Calculated properties

| Formula | Symmetry | System | Theory | Remark | Result |
|---|---|---|---|---|---|
| fluorinated (101̄0) facet of wurtzite-phase ZnO carrying 11.9 F per square nanometre | - | reaction Zn* + F* + Sn(acac)2(g) → Zn(acac)* + SnF(acac)(g) at a top Zn atom (originally bonded to 4 F and 1 O), 1.34 nm² cell | r²SCAN+rVV10 | not checked against measurements; the surface is metastable, as it has a lower form | reaction energy of ligand uptake -1.03 eV |
| native oxide of molybdenum, modeled as amorphous MoO₃ with 4.1 OH per nm² | - | tetrakis(dimethylamido)hafnium adsorbed on a full inhibitor layer of butanethiol (bound by BuSH + OH* → C4H9S* + H2O; 4.1 per nm²), less one molecule per cell,, 1.46 nm² cell | HSE06-D3(BJ)//r²SCAN+rVV10 | not checked against measurements; one patch of a glass that a learned potential made | adsorption energy of the intact molecule, negative when bound -0.78 eV |
| α-cristobalite SiO2(101) with 4.9 single silanols per nm² | - | band of the O-H stretch of OH bonded to Si (one mode per cell) at the reacting site after the step O-H* + MoOCl4 → O-MoOCl3* + HCl, 1.6 nm² cell | r²SCAN+rVV10 | not checked against measurements; the product may have lower forms | infrared band strength per cell for out-of-plane polarisation 9.4 km/mol |
| amorphous indium gallium zinc oxide with an atomic ratio of In:Ga:Zn = 3:1:2 | - | 36 In atoms, defect-free, quenched sample 1 | r²SCAN with semicore states | such values missed their lab check, which had only other elements; a learned potential made the glass | mean absolute ¹¹⁵In quadrupolar coupling constant C_Q over all sites 235 MHz; average absolute ¹¹⁵In NQCC (C_Q) across the 19 sites bonded to 5 O atoms 247 MHz; average absolute ¹¹⁵In NQCC (C_Q) across the 15 sites bonded to 6 O atoms 210 MHz |
| otherwise H-covered 4H-SiC(0001) with bilayer steps | - | reaction SiH4(g) → SiH3* + H* (dissociative adsorption; SiH3 goes to the C atom and H to the Si atom) at an atom of a step's edge and the lower terrace's nearest (bare C and bare Si), 2.62 nm² cell | transition-state theory on HSE06-D3(BJ)//r²SCAN+rVV10 | r2SCAN+rVV10 missed its lab check on barriers | log10 of the rate in s⁻¹ per unoccupied site for gas-phase reactant at 1 Torr crossing the barrier at 1100 °C 4.3; log10 of the rate in s⁻¹ per unoccupied site for gas-phase reactant at 1 Torr crossing the barrier at 1350 °C 4.4; log10 of the rate in s⁻¹ per unoccupied site for gas-phase reactant at 1 Torr crossing the barrier at 1600 °C 4.4 |
| a-Si₃N₄ surface at coverages of 4.3 nm⁻² for NH₂ and 4.3 nm⁻² for NH | - | N atom (bonded to 2 C and Hf, and to Si of the surface) of intact adsorbed Hf(NMe2)4, coverage 0.86 per nm² | HSE06 ΔSCF on r²SCAN+rVV10 geometries | not checked against measurements; one small patch, and a learned potential made the glass; the surface is metastable, as it has a lower form; a bond of the surface opens | N 1s binding energy shift relative to N bonded to 2 C and one Hf in gas-phase TDMAH 0.67 eV |
| amorphous InGaZnO4 of low density (4.75 g/cm³) | - | In atom (bonded to 5 O; 3.35 Å from the defect) at an O vacancy (charge +2; the missing O was bonded to 1 In, 1 Ga and 1 Zn; nearest metals Ga at 2.1 Å, In at 2.5 Å, Zn at 2.5 Å, In at 3.3 Å and Ga at 3.4 Å) | LAK on r²SCAN geometries | such values missed their lab check, which had only other elements; a learned potential made the glass | C_Q(¹¹⁵In) -137 MHz |
| monoclinic β-Ga₂O₃ (C2/m) with 8.33% of the Ga atoms replaced by Si (3.2×10²¹ cm⁻³) | - | periodic array of neutral dopants, site beside 4 O, at the undoped r2SCAN lattice, no spin-orbit coupling | HSE06 on r²SCAN geometries | not checked against measurements | carrier group velocity at the Fermi surface divided by that of the pristine host band, corrected for the array's zone folding 1.03; spectral weight of the unfolded band at the Fermi surface 95 %; contribution of silicon orbitals to the band on the Fermi surface (FS) 1.7 %; projection of the pristine host band onto the atom the dopant replaces, at the Fermi surface 3.6 % |
| Ti-doped antipolar orthorhombic Pbca Hf₀.₅Zr₀.₅O₂ with 25% of the cation sites occupied by Ti | - | stress-free, one quasi-random Hf12Zr12Ti8O64 cell | r²SCAN+rVV10 | - | effective coordination number of O 3.4; average first-shell bond length of O 2.100 angstrom |
| polar orthorhombic Pca2₁ ZrO₂ with Y on an Zr site paired with a vacant O site at the 180° domain wall on (010) | - | with the tetragonal pattern reversed and the polar layers in register, which is locally Pbca, charge +1, defect at (0, 0, 0) and (0.25, -0.25, -0.25) of the non-polar parent's cell, 3-fold O site, one defect per 54 Å² of wall, wall moving with oxygen crossing the cation plane | r²SCAN on r²SCAN+rVV10 geometries | not checked against measurements | pristine-wall migration barrier for the same area of wall 0.688 eV |
| Nb1 P1 V1 | Pnma, no. 62 | r2SCAN structure, axes b < a < c | LAK | - | average carrier speed at the Fermi level 4.27 ×10⁵ m/s |
| NiAl(110) slab, initially bare, with O surface coverage of 4.3 atoms per square nanometre | - | reaction O(g) → O(surface), 0.92 nm² cell | RPBE//r²SCAN+rVV10 | r2SCAN+rVV10 missed its lab check | average reaction energy from zero to this coverage -5.86 eV |
| CH₃CF₂CH₃ → CH₃CF₂ + CH₃ (gas phase) | - | parent molecule: 2,2-difluoropropane | B2GP-PLYP-D3(BJ)//ωB97X-D3(BJ) | not checked against measurements | 0 K bond dissociation energy 3.95 eV |
| ThCr2Si2-type ScCo₂Si₂ | - | r2SCAN structure | HSE06 + Boltzmann transport with a constant relaxation time | the same calculation in r2SCAN missed its lab check on Hall coefficients for a constant mean free path; a component's sign depends on the scattering that is assumed | ordinary low-field Hall coefficient R_H for B ∥ a at 295 K (negative for electrons) 4.11 ×10⁻¹⁰ m³/C; low-field ordinary Hall coefficient R_H at 295 K for B ∥ c 2.39 ×10⁻¹⁰ m³/C; direction-averaged ordinary low-field Hall coefficient R_H at 295 K (negative for electrons) 3.54 ×10⁻¹⁰ m³/C |
| Ar–Sb pair (neutral atoms, isolated) | - | lowest electronic state found, relative to the separate atoms | scalar-relativistic PBE0 | not checked against measurements | interaction energy ΔE_int at 2 Å 4.556 eV; interaction energy ΔE_int at 2.2 Å 2.729 eV; interaction energy ΔE_int at 2.4 Å 1.927 eV; interaction energy ΔE_int at 2.6 Å 1.133 eV; interaction energy ΔE_int at 2.8 Å 0.632 eV; interaction energy ΔE_int at 3 Å 0.347 eV |
| atomic I adlayer on Ru(0001) | - | 1.02 nm² cell | rev-vdW-DF2 | - | work function at a coverage of 1.0 per nm² 4.94 eV; average net Bader charge on each adsorbate at 1.0 nm^-2 -0.13 e; work function at a coverage of 2.0 per nm² 4.67 eV; average net Bader charge on each adsorbate at 2.0 nm^-2 -0.14 e; work function at a coverage of 2.9 per nm² 4.46 eV; average net Bader charge on each adsorbate at 2.9 nm^-2 -0.16 e |
| dissociation of adsorbed CuO(acac) into adsorbed CuO and adsorbed acetylacetonate on the (111) surface of Cu | - | acac: acetylacetonate | rev-vdW-DF2 | this method puts whole depositions too far uphill | energy of reaction with all species adsorbed separately 0.87 eV |
| gallium(III) phosphide | - | interstitial F (Fᵢ), charge -1, no free-carrier scattering, 1e20 defects/cm³ | HSE06 (partly with r²SCAN force constants) + T-matrix and Boltzmann transport | the same calculation in r2SCAN missed its lab check on dopants that give free carriers; the defect's scattering is probably a little low | drop in κ_lat at T = 300 K 56 %; thermal resistivity increment ΔW (300 K) 11 m K/kW |
| H-terminated Si(100)-(2×1) (one H per dimer atom) | - | surface Si atom (bonded to H and 2 Si, and to O of the adsorbate; level with the adsorbate-free surface's top heavy atom) beside reacted AlMe2(OiPr) (inserted into a surface Si-Si bond), coverage 0.85 per nm² | PBEsol ΔSCF on r²SCAN+rVV10 geometries | its lab check passed, but had no case like this; other products may be lower | Si 2p3/2 binding energy (referenced to the vacuum level of the adsorbate-free surface, calibrated to one measured line) 105.25 eV; Si 2p3/2 relative binding energy (substrate line set to zero) 1.26 eV |
| amorphous indium gallium zinc oxide with an atomic ratio of In:Ga:Zn = 1:3:6 | - | Ga atom (bonded to 4 O; 2.94 Å from the defect) at interstitial H (charge -1; as H on metal; nearest metals Ga at 1.6 Å, In at 2.4 Å, Zn at 2.9 Å, Ga at 2.9 Å and Ga at 3.0 Å) | r2SCAN meta-GGA | not checked against measurements; a learned potential made the glass; usually not the lowest form at this charge; without the cell's charged background, about 0.2 eV higher per unit of positive charge; with the core hole its sign may differ | initial-state contribution to the Ga 1s binding energy shift from the average over Ga atoms in the defect-free film -0.28 eV; initial-state contribution to the Ga 1s binding energy shift, referenced to the same atom with no defect present 0.09 eV |
| Na–In pair (neutral atoms, isolated) | - | lowest electronic state found | scalar-relativistic r²SCAN | - | energy of the second-lowest electron configuration found relative to the lowest at r = 0.4 Å 0.24 eV; energy of the second-lowest electron configuration found relative to the lowest at r = 0.45 Å 0.22 eV; energy of the second-lowest electron configuration found relative to the lowest at r = 0.8 Å 0.20 eV; energy of the second-lowest electron configuration found relative to the lowest at r = 0.9 Å 0.04 eV; energy of the second-lowest electron configuration found relative to the lowest at r = 1.1 Å 0.93 eV; energy of the second-lowest electron configuration found relative to the lowest at r = 1.2 Å 0.75 eV |
| reaction Mo(N(CH3)2)3(NH)* → Mo(N(CH3)2)3* + NH* on Mo/N-terminated β-Mo2N(001) | - | - | rev-vdW-DF2 | - | length of the breaking Mo-N bond in the transition state 3.32 angstrom; ν_imag of the transition state (magnitude, slab frozen) 44 cm⁻¹; q_ads(TS), net Bader charge -1.03 e; zero-point energy contribution to the forward activation barrier -0.04 eV |
| hafnon (hafnium orthosilicate) | - | N-P pair (N(O)–P(Si)), charge -2, Cs symmetry, local vibrational mode: the highest of 3, mainly a stretch of P-N | HSE06 at r²SCAN's lattice | its lab check passed, but had no case like this; may lie within the host's longitudinal optical band | vibrational frequency in the harmonic approximation 1178 cm⁻¹ |
| an interstitial O2 molecule in amorphous Ga2O3 | - | at a site beside a void where it rests at charge 0 as a triplet O2 molecule, with O bonded to no metal, and O bonded to no metal | HISS | a learned potential made the glass; not checked against measurements, and a related check on crystals missed; one site in one model | effective correlation energy U_eff -0.09 eV |
| gas-phase dissociative ionization e⁻ + GaF3(NCMe) → GaF3 + MeCN⁺ + 2 e⁻ | - | NCMe: acetonitrile | r²SCAN-D4//ωB97X-D3(BJ) | not checked against measurements | reaction threshold energy from thermochemistry at 0 K 12.88 eV |
| CHOH on Co/Si-terminated CoSi₂(110) | - | - | optB88-vdW//rev-vdW-DF2 | the same calculation in rev-vdW-DF2 missed its lab check | energy of formation from CH₄(g), H₂O(g) and H₂(g) 1.31 eV |
| amorphous indium gallium zinc oxide with an atomic ratio of In:Ga:Zn = 2:1:1 | - | Ga atom (bonded to 4 O; 3.55 Å from the defect) at an O vacancy holding two H (charge +2; as one H on metal and a hydroxyl; the missing O was bonded to 2 Ga and 1 Zn; nearest metals Ga at 1.8 Å, Ga at 1.9 Å, Zn at 2.1 Å, Ga at 2.5 Å and Ga at 3.7 Å) | r2SCAN meta-GGA | not checked against measurements; a learned potential made the glass; without the cell's charged background, about 0.2 eV higher per unit of positive charge; with the core hole its sign may differ | initial-state contribution to the Ga 1s binding energy shift from the average over Ga atoms in the defect-free film -0.12 eV; initial-state contribution to the Ga 1s binding energy shift, referenced to the same atom with no defect present -0.10 eV |
| a 4-atom Mo cluster on monolayer MoS2 | - | lowest form found, unreacted with the surface | GGA-PBEsol | the same calculation in r2SCAN+rVV10 missed its lab check; rests on an intact structure that is metastable against reacting with the surface | E_b/n relative to isolated adatoms (positive = attractive) 2.22 eV; dissociation energy for loss of one atom as an isolated adatom 3.61 eV; E/atom above the bulk metal 2.92 eV; E_b = (E_slab + n E_atom − E_cluster/slab)/n 4.20 eV; E_frag (2 + 2 atoms, fragments adsorbed) 4.32 eV |
| wz-AlN with a cation-site B concentration of 12.5% | - | stress-free, one quasi-random Al42B6N48 cell, single domain | DFT-LDA | the same calculation in r2SCAN+rVV10 missed its lab check | 33 component of the piezoelectric strain tensor d 5.1 pm/V; 31 component of the piezoelectric strain tensor d -2.1 pm/V; 15 component of the piezoelectric strain tensor d -2.2 pm/V; d33,f (clamped film, along c) 3.78 pm/V |
| appearance of H⁺ from gaseous SiH₃(CF₃) under electron impact (co-products: SiH₂(CF₃) + 2 e⁻) | - | - | r²SCAN-D4//ωB97X-D3(BJ) | not checked against measurements | reaction threshold energy from thermochemistry at 0 K 17.36 eV |
| decomposition of Si₂* to 2 Si* on Al-terminated Al₃Ta(110) | - | - | rev-vdW-DF2 | - | TS bond distance of the cleaving Si–Si bond 3.63 angstrom; ν_imag of the transition state (magnitude, slab frozen) 37 cm⁻¹; q_ads(TS), net Bader charge -2.57 e; zero-point energy contribution to the forward activation barrier -0.02 eV |
| monoclinic hafnia | - | O self-interstitial (Oᵢ), net spin 1 μB at charge +1 and 0 μB at charge 0 | DD-r²SCAN | - | generalized coordinate change ΔQ, charge states +1/0 6.24 amu^½ Å; maximum atomic displacement between charge states +1 and 0 0.86 angstrom |